Task: estimate the PET-OMat-S (machine-learned potential) result for Ba$_{3}$Sn$_{2}$S$_{7}$ in I4/mmm, No. 139.
Answer: formation energy -1.19 eV/atom

Q: What does optPBE-vdW give for Ti$_{4}$Ru in I4/m, No. 87?
A: The formation energy is -0.32 eV/atom.

Q: What does DFT-LDA give for InBN$_{2}$ in P$\bar{4}$m2, No. 115?
A: The formation energy is -0.32 eV/atom.

Task: estimate the SevenNet-0 (machine-learned potential) result for TiZnNi6 in Cmmm.
Answer: formation energy -0.31 eV/atom